Q: What does rVV10+U give for NiMoO4 [Cmcm] (spins 90° spiral)?
A: The net magnetic moment μ is 0.0 μB/atom.

Q: What does PBEsol give for Fe6GaCd [P4/mmm] (on the lattice of Fe6GaIn)?
A: The B0 is 166 GPa.

Task: estimate the r2SCAN result for SiGe [P-6m2] (-1.5% biaxial strain in the (10-10) plane).
Answer: hole effective mass (harmonic mean over directions) 0.198 m₀, energy difference ΔE with respect to the unstrained lattice 6.460 meV/atom and average in-plane normal stress (+ tensile, − compressive) -3.171 GPa

Task: estimate the LDA result for beta-Ta2N (-1.5% biaxial strain in the (0001) plane).
Answer: cell volume per atom 13 Å3/atom

Q: What does r2SCAN+D3(BJ) give for In3Se2S [P3m1]?
A: The CBM effective mass is 0.14 m₀.

Q: What does PET-MAD-S 1.6 (machine-learned potential) give for PdTaF6 [Fm-3m]?
A: The cell volume per atom is 20 Å3/atom.

Task: estimate the MS-B86bl result for Pb2VMo2Se10 [No. 164].
Answer: net magnetic moment μ 0.1 μB/atom

Q: What does BEEF-vdW give for Co7Au [No. 225] (on the lattice of Co7Cu)?
A: The net magnetic moment μ is 1.4 μB/atom.

Q: What does HSE06 give for In3Ga2N5 [I-4m2]?
A: The theoretical minimum vertical band gap is 1.115 eV.

Q: What does LDA give for wurtzite GaAs (+5.4% shear strain between [0001] and [1-100])?
A: The absorption edge at α = 10 μm⁻¹ is 1.996 eV, the optical reflectivity at a wavelength of 589 nm is 40.80 %, the n at 589 nm is 4.442, the 589 nm extinction coefficient is 0.631, the n at 193 nm is 1.029 and the 193 nm extinction coefficient is 2.673.
Measurements on unstrained GaAs (F-43m) find a refractive index of 3.37 (near infrared).

Q: What does r2SCAN give for CaB2S4 [No. 87]?
A: The E_f is -1.0 eV/atom.

Task: estimate the HSE06 result for stannite Cu2ZnSiTe4.
Answer: cell volume per atom 27 Å3/atom

Task: estimate the AM05 result for Au5Cu3 [No. 107].
Answer: DOS within ~0.2 eV of EF 0.264 states/eV per atom

Q: What does HSE06 give for PtCuF4 [Immm] (-1.5% uniaxial strain along [100]) (remark: doubtful: the k-mesh, or the interpolation on it, may be too coarse)?
A: The maximum atom-resolved spin moment is 0.710 μB.

Task: estimate the vdW-DF3-opt1 result for HgSe2 [Fm-3m] (on the lattice of ZnSe2).
Answer: theoretical bandgap 0.0 eV

Q: What does SCAN give for TiPdGe [No. 187] (remark: doubtful: it includes the strain energy of another functional's geometry)?
A: The E − E(Pnma) is 67.61 meV/atom.

Q: What does r2SCAN give for WCoCu [No. 107] (remark: doubtful: two programs disagree under PBEsol)?
A: The 589 nm extinction coefficient is 3.244 and the 193 nm extinction coefficient is 2.381.

Task: estimate the r2SCAN result for NbW2MoS8 [No. 25] (+3.6% shear strain between [001] and [100]).
Answer: DOS within ~0.4 eV of EF 0.266 states/eV per atom

Q: What does PET-OMat-S+D3(BJ) (machine-learned potential) give for SnSSe [P63mc] (remark: without LO-TO splitting)?
A: The top zone-centre optical mode is 322 1/cm.

Q: What does HSE06 give for K2NaGeOF5 [No. 107] (+2.25% biaxial strain in the (110) plane)?
A: The theoretical minimum vertical band gap is 5.276 eV, the hole effective mass (harmonic mean over directions) is 3.084 m₀, the energy difference ΔE with respect to the unstrained lattice is 2.544 meV/atom and the average in-plane normal stress (+ tensile, − compressive) is 1.552 GPa.

Q: What does PBEsol+SOC give for Pd3FePt4 [P4/mmm]?
A: The net magnetic moment μ is 0.5 μB/atom.

Task: estimate the r2SCAN result for EuAgSeF [No. 129] (remark: doubtful: it includes the strain energy of another functional's geometry).
Answer: E_f -2.2 eV/atom

Q: What does HSE06 give for ZnBiAsO5 [P-1] (on the lattice of MnBiAsO5)?
A: The mean NN distance is 1.833 Å and the mean distance between the zinc site and the 6 closest atoms is 2.166 Å.

Q: What does HSE06 give for MnRhCoSi [No. 216]?
A: The net magnetic moment μ is 1.3 μB/atom.

Task: estimate the PBEsol result for Ti2Co4Al3 [No. 164] (remark: without LO-TO splitting).
Answer: top zone-centre optical mode 369 1/cm

Q: What does rigid-ion Morse (force field) give for BaSrZr2O6 [Amm2] (remark: doubtful)?
A: The cell volume per atom is 15 Å3/atom.

Q: What does r2SCAN give for In4NPSb2 [No. 156]?
A: The DOS within ~0.2 eV of EF is 0.156 states/eV per atom.

Task: estimate the HSE06 result for NaLiSc2S4 [No. 156] (-4.5% biaxial strain in the (0001) plane).
Answer: strain perpendicular to the (0001) plane 2.100 %

Q: What does rev-vdW-DF2+U+SOC give for ScAuPd4 [F-43m]?
A: The theoretical bandgap is 0.0 eV.

Q: What does MVS give for CaSe [No. 166] (remark: doubtful)?
A: The hole effective mass (harmonic mean over directions) is 1.385 m₀.

Q: What does r2SCAN give for BaInVF6 [No. 149]?
A: The net magnetic moment μ is 0.2 μB/atom.

Task: estimate the r2SCAN result for Bi3NbO7 [No. 20] (+2.4% biaxial strain in the (010) plane).
Answer: CBM effective mass 0.66 m₀